* Mg3Cd3SeTe5 in P3m1, trigonal, neutral Cd vacancy (site 2 of 3), 36-atom cell: DFT-PBE (remark: doubtful) total spin magnetic moment of the cell 0.357 μB, largest atomic spin magnetic moment 0.040 μB
* K2PtC2 in P-3m1, trigonal, B substituting for C, 8.33% B: RPBE (remark: doubtful) total spin magnetic moment of the cell 1 μB, largest atomic spin magnetic moment 0.261 μB
* ordered Mg0.5Zn0.5O in Cm, monoclinic, N substituting for O (site 5 of 6), 8.33% N: DFT (LDA) total spin magnetic moment of the cell 1 μB, largest atomic spin magnetic moment 0.711 μB
* CdMnTe2 in Cm, neutral Te interstitial, 32-atom cell: DFT-r2SCAN total spin magnetic moment of the cell 0.000 μB, largest atomic spin magnetic moment 4.316 μB
* calcite LuBO3 in R-3c, Ge substituting for B, 1 in 6: DFT-PBE total spin magnetic moment of the cell 0.999 μB
* Ca2Mg4AsN3 in Cm, monoclinic, neutral As vacancy, 50-atom cell: DFT-PBE (remark: doubtful: the moment doesn't fit the electron count, so bands are partly filled on this k-mesh) total spin magnetic moment of the cell 0.889 μB, largest atomic spin magnetic moment 0.027 μB
* Mo3S4Se2, I substituting for S (site 3 of 4) in a sheet, 1 in 12: DFT (LDA) total spin magnetic moment of the cell 1 μB, largest atomic spin magnetic moment 0.445 μB
* ordered W0.75Mo0.25S2 in P-6m2, hexagonal, Bi substituting for S (site 1 of 4), 1 in 24: r2SCANh (remark: doubtful) total spin magnetic moment of the cell 1 μB
* BaThBr6 in Pmma, neutral Cu interstitial, 32-atom cell: PBE0 total spin magnetic moment of the cell 1 μB, largest atomic spin magnetic moment 0.133 μB
* YGe2SbTe5 in P3m1, neutral Te-on-Sb antisite, 36-atom cell: rev-vdW-DF2 (remark: doubtful: the moment doesn't fit the electron count, so bands are partly filled on this k-mesh) total spin magnetic moment of the cell 0.556 μB, largest atomic spin magnetic moment 0.111 μB
* Ga3YN4 in P-43m, cubic, Cd substituting for Y, 1 in 4: DFT-PBEsol total spin magnetic moment of the cell 1 μB, largest atomic spin magnetic moment 0.131 μB
* Mg2ZnCd3O6 in Cm, monoclinic, Ni substituting for Cd (site 2 of 3), 1 in 6: DFT-r2SCAN total spin magnetic moment of the cell 2 μB, largest atomic spin magnetic moment 1.560 μB
* LaYO3 in P3m1, trigonal, neutral Y vacancy, 30-atom cell: DFT-PBEsol total spin magnetic moment of the cell 3 μB, largest atomic spin magnetic moment 0.448 μB
* InCrO3 in R3c, rhombohedral, Ni substituting for Cr, 1 in 8: DFT-PBEsol (remark: doubtful: the moment doesn't fit the electron count, so bands are partly filled on this k-mesh) total spin magnetic moment of the cell 20.54 μB, largest atomic spin magnetic moment 2.776 μB
* ordered Ge1.5Si1.5N4 in P-6, hexagonal, O substituting for N (next to 3 Ge), 6.25% O: DFT (LDA) (remark: doubtful) total spin magnetic moment of the cell 0.000 μB, largest atomic spin magnetic moment 0.000 μB
* InGaAl4As6 in P2, monoclinic, S substituting for As (next to 4 Al), 1 in 12: DFT-r2SCAN (remark: doubtful) total spin magnetic moment of the cell 0.002 μB, largest atomic spin magnetic moment 0.000 μB